Simulation summary

Q: What does PBEsol+D3(BJ) give for ordered GaP$_{0.2}$As$_{0.8}$ (I$\bar{4}$m2)?
A: The ΔE$_{f}$ is -0.3 eV per atom.

Q: What does LDA give for Ga2AlPAs2 (Imm2)?
A: The computed smallest direct gap is 0.977 eV.

Task: estimate the HSE06 result for ordered Mg$_{0.5}$Hg$_{0.5}$S (R$\bar{3}$m).
Answer: computed smallest direct gap 2.974 eV

Q: What does HSE06 give for YScAg$_{2}$S$_{4}$ (Cmm2)?
A: The maximum zone-centre phonon frequency ω$_{max}$ of the modelled cell is 317.8 cm-1 and the mixing energy relative to YAgS$_{2}$ and ScAgS$_{2}$ in the P$\bar{4}$21m structure is 4.619 meV/atom.